Computed values

Task: estimate the HSEsol result for Tl4CdF6 (space group C2/m).
Answer: theoretical bandgap energy 3.33 eV